Calculated properties

Y₅Rh₂In₄(110) surface in Pbam, outermost layer a half-occupied layer of In, subsurface In | DFT-r2SCAN | work function: 3.81 eV
Ca₁₀Pt₇Si₃(101̄1) surface in P6₃/mcm, outermost layer Ca, subsurface Pt, Ca, Ca and Ca | DFT-r2SCAN | work function: 2.81 eV
AsS2 in P21 | r2SCAN+rVV10 | nearest neighbours (S–S): 2.05 Å | nearest neighbours (As–S): 2.24 Å
β-Si₃N₄, complex of H in an interstitial position and a P-for-Si substitution (Hᵢ–P(Si)) | DFT-HSE06 (remark: some electrons of P_Si–H_i(-4) may be the host's own; P_Si–H_i(-4) may not be converged; some electrons of P_Si(-3) may be the host's own) | binding energy (positive if they attract) (Fermi level at the conduction band's bottom): 0.14 eV